DFT results

SrZnCr2O8 (#148); DFT-r2SCAN; rms displacement at 298 K (O, c): 0.117 Å; rms displacement at 298 K (O, perpendicular to c): 0.109 Å
InGaAl2O6 (#15); DFT-r2SCAN; rms displacement along one axis at 298 K (In): 0.080 Å; rms displacement along one axis at 298 K (Ga): 0.071 Å; rms displacement along one axis at 298 K (Al): 0.066 Å; rms displacement along one axis at 298 K (O): 0.079 Å